First-principles data

crystal & symmetry & theory & remark & mixing enthalpy with respect to Pa$\bar{3}$ SnO$_2$ and Pa$\bar{3}$ ZrO$_2$ [meV atom⁻¹] \\
\hline
ZrSnO4 & P21/c & LDA & doubtful: the cell and its end members may not have kept one structure & 75.00 \\